[ωB97M-V//r2SCAN+rVV10] ClF3 adsorbed on GaN(0001), with NH2 on three in four of the top Ga atoms and NH3 on the rest, coverage 0.95 per nm², reacted: split into F2Cl (unbound) and F (on N), 1 Cl-F bond opened (remark: not checked against measurements; the slab has an unscreened polarization field; other products may be lower): E_ads for reactive adsorption from the gas phase (negative if exothermic) = -2.33 eV